Q: What does optB88-vdW give for Pb4 S1 Se5 Sn1 (C2/m, monoclinic) (remark: doubtful: it includes the strain energy of another functional's geometry)?
A: The excess enthalpy over a mechanical mixture of C2/m Sn5Se5S and C2/m Pb5Se5S is 2.550 meV atom⁻¹.